Calculated properties

| crystal | space group | functional | formation energy [eV per atom] |
|---|---|---|---|
| Cs$_3$SbO$_4$ | Pmmn | r2SCAN meta-GGA | -1.70 |